glassy InGaZnO4, O atom (of a hydroxyl; neighbours Ga at 1.93 Å (which has 4 O), Ga at 1.95 Å (5 O); H at 0.978 Å; 0.98 Å from the defect) at interstitial H (charge +1; as a hydroxyl; nearest metals Ga at 2.4 Å, Ga at 2.5 Å, Zn at 2.7 Å, Ga at 3.0 Å and Ga at 3.1 Å), broadening of 1 eV, energy axis shifted so the ZnO peak matches experiment | r²SCAN with half a core hole (remark: such values missed their lab check; a learned potential made the glass) | oxygen K-edge XAS onset (0.25 Mb cross-section threshold): 534.73 eV | E_centroid (O K-edge XAS, 528–548 eV): 539.99 eV | E_peak of the O K-edge absorption (single peak): 538.9 eV
amorphous In-Ga-Zn oxide (In:Ga:Zn = 2:1:1), O atom (neighbours Zn at 2.00 Å (which has 4 O), Zn at 2.05 Å (4 O), In at 2.06 Å (5 O), Zn at 2.11 Å (4 O)), defect-free, quenched sample 3, 1 eV broadening, energy scale calibrated to ZnO's measured peak | r²SCAN with a full core hole (remark: such values missed their lab check; a learned potential made the glass) | oxygen K-edge XAS onset (0.25 Mb cross-section threshold): 531.35 eV | E_centroid (O K-edge XAS, 528–548 eV): 538.21 eV | E_peak of the O K-edge absorption (single peak): 535.1 eV
amorphous In-Ga-Zn oxide (In:Ga:Zn = 3:1:1), O atom (of a hydroxyl; neighbours In at 2.14 Å (which has 6 O), In at 2.34 Å (6 O), In at 2.43 Å (5 O); H at 0.969 Å; 0.97 Å from the defect) at interstitial H (charge +1; as a hydroxyl; nearest metals In at 2.5 Å, In at 2.8 Å, In at 2.9 Å, In at 3.1 Å and In at 3.1 Å), 1 eV broadening, energy scale calibrated to ZnO's measured peak | LAK with a full core hole on r²SCAN geometries (remark: such values missed their lab check; a learned potential made the glass) | oxygen K-edge XAS onset (0.25 Mb cross-section threshold): 533.10 eV | E_centroid (O K-edge XAS, 528–548 eV): 539.22 eV | O K-edge XAS peak position (1st of 3 peaks): 535.1 eV | energy of the 2nd of 3 maxima in the oxygen K-edge X-ray absorption spectrum: 541.0 eV | O K-edge absorption peak energy (3rd of 3 peaks): 547.5 eV
In-Ga-Zn oxide (amorphous, 1:2:1 metal atomic ratio), mean spectrum of 8 random O atoms, defect-free, melt-quenched sample 3, broadened by 1 eV, energy scale aligned to the experimental peak of ZnO | r²SCAN with half a core hole (remark: such values missed their lab check; a learned potential made the glass) | oxygen K-edge XAS onset (0.25 Mb cross-section threshold): 532.21 eV | E_centroid (O K-edge XAS, 528–548 eV): 539.03 eV | O K-edge XAS peak position (1st of 2 peaks): 534.9 eV | energy of the 2nd of 2 maxima in the oxygen K-edge X-ray absorption spectrum: 539.5 eV
amorphous In-Ga-Zn oxide (In:Ga:Zn = 2:1:2), O atom (neighbours Ga at 1.85 Å (which has 4 O), Ga at 1.92 Å (5 O), Zn at 1.99 Å (4 O)), defect-free, quenched sample 3, 1 eV broadening, energy scale calibrated to ZnO's measured peak | r²SCAN with a full core hole (remark: such values missed their lab check; a learned potential made the glass) | oxygen K-edge XAS onset (0.25 Mb cross-section threshold): 532.25 eV | E_centroid (O K-edge XAS, 528–548 eV): 538.82 eV | O K-edge XAS peak position (1st of 4 peaks): 534.6 eV | energy of the 2nd of 4 maxima in the oxygen K-edge X-ray absorption spectrum: 536.5 eV | O K-edge absorption peak energy (3rd of 4 peaks): 540.7 eV | oxygen K-edge absorption peak energy (4th of 4 peaks): 545.3 eV
a-InGaO (In:Ga = 3:1), O atom (neighbours Ga at 1.89 Å (which has 4 O), In at 2.29 Å (5 O), In at 2.34 Å (5 O), In at 2.36 Å (6 O)), defect-free, melt-quenched sample 2, broadened by 1 eV, energy scale aligned to the experimental peak of ZnO | LAK with a full core hole on r²SCAN geometries (remark: such values missed their lab check; a learned potential made the glass) | oxygen K-edge XAS onset (0.25 Mb cross-section threshold): 531.70 eV | E_centroid (O K-edge XAS, 528–548 eV): 538.02 eV | O K-edge XAS peak position (1st of 3 peaks): 533.4 eV | energy of the 2nd of 3 maxima in the oxygen K-edge X-ray absorption spectrum: 537.4 eV | O K-edge absorption peak energy (3rd of 3 peaks): 539.5 eV
a-InGaO (In:Ga = 1:1), mean spectrum of 8 random O atoms, defect-free, melt-quenched sample 2, broadened by 1 eV, energy scale aligned to the experimental peak of ZnO | r²SCAN with a full core hole (remark: such values missed their lab check; a learned potential made the glass) | oxygen K-edge XAS onset (0.25 Mb cross-section threshold): 531.99 eV | E_centroid (O K-edge XAS, 528–548 eV): 538.49 eV | O K-edge XAS peak position (1st of 2 peaks): 534.7 eV | energy of the 2nd of 2 maxima in the oxygen K-edge X-ray absorption spectrum: 537.9 eV
a-InZnO (In:Zn = 1:1), O atom (neighbours Zn at 1.91 Å (which has 5 O), In at 2.16 Å (6 O), In at 2.21 Å (6 O), In at 2.26 Å (6 O)), defect-free, melt-quenched sample 4, broadened by 1 eV, energy scale aligned to the experimental peak of ZnO | r²SCAN with half a core hole (remark: such values missed their lab check; a learned potential made the glass) | oxygen K-edge XAS onset (0.25 Mb cross-section threshold): 531.41 eV | E_centroid (O K-edge XAS, 528–548 eV): 538.55 eV | O K-edge XAS peak position (1st of 2 peaks): 533.7 eV | energy of the 2nd of 2 maxima in the oxygen K-edge X-ray absorption spectrum: 539.1 eV